triclinic C$_{12}$H$_{26}$Cl$_4$N$_2$O$_2$Pt in P$\bar{1}$, no. 2 by HSE => calculated minimum direct band gap 3.59 eV, calculated E$_g$ (with SOC) 3.55 eV, calculated minimum direct band gap with spin-orbit coupling 3.55 eV
monoclinic C$_{14}$H$_{10}$CoN$_6$O$_4$ in Cc, no. 9 by HSE => calculated minimum direct band gap 4.09 eV
triclinic C$_{11}$H$_{19}$N$_3$O$_3$ in P1, no. 1 by r2SCAN+rVV10 => calculated minimum direct band gap 5.15 eV
orthorhombic NaSrFeF$_6$ in P2$_1$2$_1$2$_1$, no. 19 by HSE => calculated minimum direct band gap 6.33 eV
tetragonal RbPuS$_4$ in P4/nbm, no. 125 by HSE => calculated minimum direct band gap 2.18 eV
orthorhombic Rb$_2$Li$_{14}$Pd$_3$O$_{14}$ in Immm, no. 71 by HSE => calculated minimum direct band gap 2.95 eV, calculated E$_g$ (with SOC) 2.84 eV
orthorhombic Tl$_2$Au$_4$S$_3$ in Pmmn, no. 59 by r²SCAN => calculated minimum direct band gap 1.34 eV, calculated E$_g$ (with SOC) 1.08 eV [measured: Tl2Au4S3 (phase not stated): band gap 1.63 eV (direct)]
orthorhombic PtBr$_2$Cl$_2$ in Cmmm, no. 65 by r2SCAN+rVV10 => calculated minimum direct band gap 0.98 eV, calculated E$_g$ (with SOC) 0.67 eV